Simulation summary

rev-vdW-DF2 gives AlHCl on the Al/Cu-terminated η2-CuAl(001) surface, with a the longest and b the shortest cell axis a q_ads (Bader) of -0.16 e, an adsorption-induced work function change at a coverage of one adsorbate per 1.23 nm² of 0.75 eV and a highest harmonic wavenumber of the adsorbate of 1475 cm⁻¹.

ωB97M-V//ωB97X-D3(BJ) gives gaseous Ge(hmds)2 (name: bis(bis(trimethylsilyl)amido)germanium) an E(cation, optimized) − E(cation, neutral geometry) of -0.62 eV and an anion relaxation energy (E_relaxed − E_neutral geometry) of -0.55 eV.

RPBE gives C on S's site next to a vacancy of S in 2H-WS2 (P63/mmc) (2H polytype, at the measured lattice, charge 0, C3v symmetry, local vibrational mode: the highest of 2, 2-fold degenerate) a harmonic vibrational frequency of 763 cm⁻¹.

transition-state theory with Eckart tunneling on PBE0-D3(BJ)//ωB97X-D3(BJ) predicts that the gas-phase reaction Ti(CH3CH(CH3)O)4 + CH3OH → Ti(CH3CH(CH3)O)3(CH3O) + CH3CH(CH3)OH (remark: the same calculation in ωB97M-V missed its lab check on rates) has a decadic logarithm of the reaction rate constant in cm³ per molecule per second at 100 °C in the high-pressure limit of -16.1, a decadic logarithm of the reaction rate constant in cm³ per molecule per second at 200 °C in the high-pressure limit of -16.0, a decadic logarithm of the reaction rate constant in cm³ per molecule per second at 300 °C in the high-pressure limit of -15.8 and a decadic logarithm of the reaction rate constant in cm³ per molecule per second at 400 °C in the high-pressure limit of -15.7.

PBEsol ΔSCF on HSE06 geometries gives a Hf atom (bonded to 5 O at 1.96 to 2.17 Å; 1.9 Å from the defect's centre; 1.7 Å into the monoclinic HfO2 from the interface) at an O vacancy (charge +1; spin moment 1 μB; 0.8 Å into the monoclinic HfO2 from the interface) in a stack of monoclinic-phase (001) HfO2 on top of a-SiO2 (remark: atoms' shifts narrowly missed their lab check; one small model of the interface; the mean of any spin-split line; the frozen core made Hf's shifts 21% too large in test molecules) a Hf 4f chemical shift relative to the same atom in the absence of the defect of 0.61 eV.

collision-limit rate theory on ωB97M-V//ωB97X-D3(BJ) predicts that the gas-phase protolysis InCl3 + HN(CH3)2 → In(N(CH3)2)Cl2 + HCl (remark: this method missed its lab check on rates; no saddle was found, and the real rate may be far lower; the pair may be trapped as a complex) has a base-10 logarithm of an upper limit to the limiting high-pressure rate constant k∞ in cm³ molecule⁻¹ s⁻¹ at 100 °C of -22.3, a base-10 logarithm of an upper limit to the limiting high-pressure rate constant k∞ in cm³ molecule⁻¹ s⁻¹ at 200 °C of -19.8, a base-10 logarithm of an upper limit to the limiting high-pressure rate constant k∞ in cm³ molecule⁻¹ s⁻¹ at 300 °C of -18.1 and a base-10 logarithm of an upper limit to the limiting high-pressure rate constant k∞ in cm³ molecule⁻¹ s⁻¹ at 400 °C of -16.9.

r2SCAN-D4/SMD//B3LYP-D4 gives the aqueous cleavage of the Si-N bond of SiF3-NHSi(CH3)3 (a cluster model of SiCN) by OH⁻ (3 further explicit waters, etchant at 1 mol/L, associative path) (remark: this method missed its lab check; the change with temperature is unreliable; another path, with a much lower barrier, may be taken instead; ωB97M-V's Si-N barriers are far below those from measured etch rates) a log10 of the Eyring rate constant per bond (s⁻¹) at 80 °C and 1 M etchant of 6.9.

ωB97M-V/SMD//B3LYP-D4 gives the aqueous cleavage of the Zn-O bond of Zn(OH)(H2O)2-OZn(OH)(H2O)2 (a cluster model of an oxide of In, Ga, Zn or Sn, such as IGZO or ITO) by water (helped by NH3) (3 further explicit waters, etchant at 1 mol/L, hydrolysis) (remark: this method missed its lab check; the metal has fewer neighbors than in many solids, so may react far more easily than its film; the metal may hold too few waters; ωB97M-V's barriers on metals are below measured ones; forms with a further bridge, which can be much lower, were left out) a gas-phase electronic contribution to the activation free energy at 25 °C of 27.1 kJ/mol, a continuum solvation contribution to the Gibbs energy of activation at 25 °C of 34.0 kJ/mol, a zero-point energy contribution to the Gibbs free energy of activation at 25 °C of -5.1 kJ/mol, a thermal enthalpy correction to ΔG‡ (excluding ZPE) at 25 °C of -1.0 kJ/mol and an entropic contribution (−TΔS‡) to the Gibbs free energy of activation at 25 °C of 2.3 kJ/mol.

rev-vdW-DF2 predicts that Nb substituting for one Al atom at a depth of 2.4 Å in Al(111) (remark: this method missed its lab check on pure metals) has a substitutional formation energy E_form (Nb supplied by solid niobium, Al removed to solid aluminum) of -0.76 eV and a segregation energy E_seg with respect to the same type of site at a depth of 4.7 Å (negative if this site is favoured) of 0.39 eV.

RPBE on r2SCAN geometries predicts that one impact of a neutral 50 eV Ar atom on hydroxylated monoclinic HfO2 (-111) with terminal and bridging OH densities of 2.3 and 2.3 nm⁻², after substitution of Cl for OH at 3.1 nm⁻² (incident along the normal, aimed at a point 0.1 Å from the highest Hf atom, on a line that passes 1.87 Å from O at the top and 0.10 Å from Hf 1.0 Å below the top, slab at 0 K, at the moment of the greatest force on the projectile) (remark: not checked against measurements; the pseudopotentials make the closest collision's repulsion too high; one trajectory, not a mean) has a potential energy U, with U = 0 for the slab at rest and the projectile infinitely far away of 41.43 eV.

rev-vdW-DF2 gives an adatom of vanadium on free-standing monolayer 2H-MoS2 a favoured charge state q for EF in the middle of the gap of 0.00 e.

r²SCAN gives an In atom (bonded to 6 O at 2.04 to 2.48 Å) in amorphous In-Ga oxide (In:Ga = 2:1) (defect-free, quenched sample 8) (remark: such values missed their lab check, which had only other elements; a learned potential made the glass) a ¹¹⁵In nuclear quadrupole coupling constant (C_Q) of -188 MHz and an EFG tensor asymmetry of 0.28.

TASK on r2SCAN+rVV10 geometries predicts that a shorted capacitor of tetragonal (P4mm) PbZr0.5Ti0.5O3 (001) between Ru(0001) electrodes (11 cation planes thick, ending in (Zr,Ti)O2, ordered alloy, hcp Ru strained to fit the film, abrupt single-domain model) (remark: the same calculation in HSE06 missed its lab check) has a Φn (P pointing away from the interface) of 1.13 eV, an electron injection barrier at the electrode to which the polarization points of 0.79 eV, a hole barrier height for polarization directed away from the interface of 2.29 eV and a hole barrier height for polarization directed toward the interface of 2.63 eV.

RPBE on rescaled r2SCAN geometries predicts that a free-standing 3.11 nm thick (111) film of iridium (Ir) (Fm-3m) (14 atomic layers, with 7.8 F atoms/nm² adsorbed in an ordered layer on the top face, 300 K, current along [10-1]) (remark: not checked against measurements) has a ballistic conductance per width G/W at -0.2 eV relative to the Fermi level of 58.3 G₀/nm, a ballistic conductance per width G/W at -0.1 eV relative to the Fermi level of 58.2 G₀/nm, a ballistic conductance per width G/W at +0.1 eV relative to the Fermi level of 58.6 G₀/nm and a ballistic conductance per width G/W at +0.2 eV relative to the Fermi level of 57.4 G₀/nm.

r²SCAN gives an O atom (bonded to 2 In, 1 Ga and 1 Zn; 2.99 Å from the defect) at an O vacancy with one H 3.1 Å away (charge -1; as H on metal; the missing O was bonded to 1 In, 1 Ga and 2 Zn; the metals nearest to the vacant site are In at 1.7 Å, In at 2.1 Å, Zn at 2.2 Å, Ga at 2.7 Å and Zn at 3.2 Å) in amorphous In-Ga-Zn oxide (In:Ga:Zn = 1:1:2) (remark: such values missed their lab check; a learned potential made the glass; metals trap two of the electrons, and in HSE06 such forms are almost never as stable as charge +1; includes a lasting rearrangement of the glass) an oxygen-17 quadrupolar coupling C_Q of -2.73 MHz and an EFG tensor asymmetry of 0.52.

r²SCAN gives a pair made of Li replacing Mg and Ti replacing Mg in magnesia (MgO) (Fm-3m) (in its lowest form at each charge) (remark: not checked against measurements) a relaxation volume ΔV_rel of the +1 charge state, Fermi energy at the valence band edge of 0.1 Å3, a relaxation volume (charge state +1, electron reservoir at the CBM) of 9.9 Å3, a lower bound over defect orientations of the formation energy change per unit tensile biaxial strain in the (001) plane, charge +1, Fermi level at VBM of -6 meV/%, a (dE_f/dε_∥)_max over orientations, (001) biaxial strain, tension positive, q = +1, EF = E_VBM of 9 meV/%, a rate of change of the formation energy with uniaxial-stress tensile strain along [110], q = +1, Fermi energy at the valence band edge, lowest value over orientations of -3 meV/% and a max. dE_f/dε over orientations (uniaxial stress ∥ [110], tensile ε > 0, q = +1, EF = E_VBM) of 8 meV/%.